formula & space group & case & theory & remark & result \\
\hline
F5 Pd1 & #15 & - & r²SCAN & - & DOS near E$_F$ (about ±0.4 eV) 0.850 states/eV per atom \\
Co4PtNi15 & P4/mmm & Pd substituting for Co (site 2 of 2), 25% Pd & HSE06 & doubtful: the cell isn't fully relaxed & DOS near E$_F$ (about ±0.4 eV) 0.412 states/eV per atom; electron spin polarization in an energy window around E$_F$ -43.75 %; net spin magnetisation per cell 19.64 μ_B; maximum local spin moment 2.220 μ_B \\
Pd2 Zn1 Zr3 & #99 & neutral Pd vacancy defect ($\mathrm{v_{Pd}}$) (14-fold site), 24-atom simulation cell & HSE06 & - & DOS near E$_F$ (about ±0.4 eV) 0.628 states/eV per atom \\
Ag1 Hf1 Pt6 & #123 & neutral Pt vacancy defect ($\mathrm{v_{Pt}}$) (next to 4 Ag and 8 Pt), 32-atom simulation cell & r2SCAN+SOC & - & DOS near E$_F$ (about ±0.4 eV) 0.765 states/eV per atom \\